Computed values

We ran PBE0-D3(BJ)/SMD//B3LYP-D4 on HF-assisted hydrolysis of the Si–F bond in Si(OSiH3)3–F (a cluster model of fluorinated SiO2) in aqueous solution (3 further explicit waters, etchant at 1 mol/L, an alternative to the lowest path found, associative path) (remark: this method missed its lab check) and found that its Gibbs free energy barrier at 25 °C (largest rise from the reactants or any preceding minimum) is 88.5 kJ mol⁻¹.